Cr6AlSn (R-3); DFT (r2SCAN); net spin moment 0.00 μB per atom
Ta6MoFe (I4/mmm); DFT (r2SCAN); net spin moment 0.00 μB per atom
ZrMn3Ni12 (P4/mmm); DFT (r2SCAN); net spin moment 1.02 μB per atom
FeTaTe2 (P2_1/c); r2SCAN+rVV10; net spin moment 0.50 μB per atom
Cs7Fe4Te8 (Cc); r2SCAN+rVV10; net spin moment 0.00 μB per atom
CeNiCl6 (P-31m); r2SCAN+U+rVV10; net spin moment 0.00 μB per atom
Sc5Mg3 (P4/mmm); DFT (r2SCAN); net spin moment 0.00 μB per atom
V3W3Al2 (R32); DFT (r2SCAN); net spin moment 0.11 μB per atom
Ba3Au2 (R-3); DFT (r2SCAN); net spin moment 0.03 μB per atom
Co2NbS3 (P21/m); r2SCAN+rVV10; net spin moment 0.00 μB per atom
SrVO3 (P-1); r2SCAN+U; net spin moment 0.00 μB per atom
Sr3LaFe2Ta2O12 (P1); r2SCAN+U; net spin moment 0.00 μB per atom
VCr2Mn (Immm); DFT (r2SCAN); net spin moment 0.00 μB per atom
CaCo2SiP (I4mm); DFT (r2SCAN); net spin moment 0.00 μB per atom
Ba(O2)3 (Pbca); DFT (r2SCAN); net spin moment 0.29 μB per atom
Co3RhSe8 (C2/m); r2SCAN+rVV10; net spin moment 0.00 μB per atom